First-principles data

At the HSEsol level, the (010) surface plane of monoclinic MnLiF4 in P21/c (7.0 Å thick layer) shows an ionization energy of 9.3 eV.

At the DFT (LDA) level, the (100) surface plane of tetragonal SnMg2SiAs4 in I-4 (9.0 Å thick layer) shows an ionization energy of 4.9 eV.

According to DFT-PBEsol, the (010) surface of GaAlTe3 in Cc (6.3 Å film) has an ionization energy of 5.0 eV.

At the mBEEF level, the (010) surface of Sc2Se3 in P21/m (7.6 Å film) shows an ionization energy of 6.4 eV.